DFT results

| compound | space group | system | method | remark | formation energy with Fermi level in mid gap [eV] |
|---|---|---|---|---|---|
| magnesium hafnium oxide (Mg₂HfO₄) | #12 | Al_{Hf}, growth conditions giving the lowest defect formation energy | r2SCAN with HSE06 band edges | further charges may be stable | 1.00 |
| Ba₂LaO₆Sb | #148 | La_{Ba}, growth conditions giving the lowest defect formation energy | r2SCAN with HSE06 band edges | further charges may be stable | 0.69 |
| BaZrO3 | R-3c | interstitial H, in the growth that favours it most | r2SCAN with HSE06 band edges | - | 0.84 |
| rubidium palladium fluoride (Rb₂PdF₆) | #225 | Rbᵢ, growth conditions giving the lowest defect formation energy | r2SCAN with HSE06 band edges | further charges may be stable | -0.02 |